r2SCAN run on dicalcium aluminate(110) (Ima2) finished: γ_surf = 1.53 J m⁻²
r2SCAN run on Sc₃HfIrPt₃BiSb₃(022̄1) (R3m) (remark: may be polar) finished: γ_surf = 1.52 J m⁻²
r2SCAN run on cobalt silicide (Co₃Si₅) (I4/m), (132) surface finished: γ_surf = 1.78 J m⁻²
r2SCAN run on germanium disulfide(101) (I4̄2d) finished: γ_surf = 0.55 J m⁻²
r2SCAN run on NbV₅Au₂ intermetallic (P4̄m2), (111) surface finished: γ_surf = 2.41 J m⁻²
r²SCAN+rVV10 run on calcium manganese bismuth nitride (Ca₃₈Mn₇Bi₁₅N₁₅) (P4/mmm), (001) surface (remark: may be polar) finished: γ_surf = 1.06 J m⁻²
r2SCAN run on SnGe (Pnnm), (010) surface finished: γ_surf = 0.81 J m⁻²
r2SCAN run on strontium scandium sulfide (SrSc₁₂S₁₉) (P6₃/mmc), (101̄1) surface (remark: perhaps lowered by a distortion) finished: γ_surf = 0.70 J m⁻²
r2SCAN run on Nb4Mo2AlBi (Pmmm), (001) surface finished: γ_surf = 2.04 J m⁻²
r²SCAN+rVV10 run on thallium silver cadmium telluride (TlAgCd₂Te₃) (P6₃/mmc), (202̄3) surface (remark: perhaps lowered by a distortion) finished: γ_surf = 0.30 J m⁻²
r2SCAN run on GeO2 (Pa-3), (221) surface finished: γ_surf = 1.07 J m⁻²
r2SCAN run on nickel germanide (Ni₉Ge) (P4/mmm), (100) surface finished: γ_surf = 2.39 J m⁻²